First-principles data

| formula | space group | case | method | remark | result |
|---|---|---|---|---|---|
| LaSi2TaO8 | I-4m2 | (100) surface, 3.4 Å film | GGA-PBEsol | - | E_vac − E_VBM 6.74 eV |
| HfMn3Fe3Si4Ge2 | P1 | - | PET-OMat-S (machine-learned potential) | not the ground state | shear modulus (VRH average) 99.70 GPa; VRH-averaged elastic modulus E 246.3 GPa; Γ-point frequency of the computational cell's topmost phonon branch 436.5 cm-1; energy of mixing ΔE_mix (reference states: HfMn3Fe3Ge6 and HfMn3Fe3Si6, both in space group P2) -0.889 meV per atom; ν_VRH 0.235; aggregate compressional wave velocity VP 6.163 km s⁻¹ |
| Sr4Sn2BiSbP4 | I4mm | - | GGA-PBE | - | average volume per atom 29.5 Å3/atom |
| Al5P2As2Sb | Imm2 | (010) surface, 6.0 Å film | LAK | - | E_vac − E_VBM 5.02 eV |
| monoclinic NaOH | P21/m | - | r²SCAN | - | calculated lowest direct bandgap 3.729 eV |
| SrCa(110) surface | P4/mmm | 17.3 Å thin film | GGA-PBEsol | - | vacuum work function 1.24 eV |
| GeBi2Te4 | R-3m | 2D sheet, layer number N = 1 | HSE | - | EA 4.09 eV |
| Ba2Fe4P3Br3 | Amm2 | - | PET-OMat-S (machine-learned potential) | - | heat of formation -0.64 eV/atom |
| Ga2PAs | Pm | neutral Cu interstitial defect, 24-atom supercell, referenced to the pure elements | r2SCAN+D3(BJ)-ATM | - | E_form 2.33 eV |
| TiSn3O8 | C222 | - | GGA-PBE | - | shear modulus (VRH average) 48.56 GPa; VRH-averaged elastic modulus E 131.6 GPa; energy of mixing ΔE_mix (reference states: SnO2 and TiO2, both in space group I41/amd) 15.60 meV per atom; ν_VRH 0.355; aggregate compressional wave velocity VP 6.312 km s⁻¹; polycrystalline transverse sound velocity 2.996 km s⁻¹ |
| WVS3Se | P3m1 | Bi substituting for V, 1 in 4 | PBE+D3(BJ) | - | ΔE_sub 4.84 eV |
| HfBiZn(110) surface | P4/mmm | 6.8 Å thin film | GGA-PBEsol | doubtful: the cells may differ in a second way, such as a distortion that only some of them made, so their differences needn't come from the stated change | density of states N(E) averaged over approximately EF ± 0.2 eV 0.451 states/eV per atom |
| CaPd2P2 | I4/mmm | neutral Pd vacancy, 25-atom cell, from the pure elements | GGA-PBEsol | - | E_form 1.01 eV |
| InGa5Al2As8 | Pm | - | GGA-PBEsol | - | reciprocal of the direction-averaged inverse hole effective mass 0.115 m_0; energy of mixing ΔE_mix (reference states: Ga3AlAs4 and In3AlAs4, both in space group Pm) 7.148 meV per atom |
| HfVSi4 | Pm | - | GGA-PBE | - | density of states N(E) averaged over approximately EF ± 0.4 eV 0.543 states/eV per atom |
| BAl3N4 | Cm | - | GGA-PBE | - | average distance d_avg from B to the 4 nearest atoms 1.697 angstrom |